{"compound": "Cu2TeSe3", "space_group": "Cc", "method": "r2SCAN meta-GGA", "ΔE_f [eV/atom]": -0.08}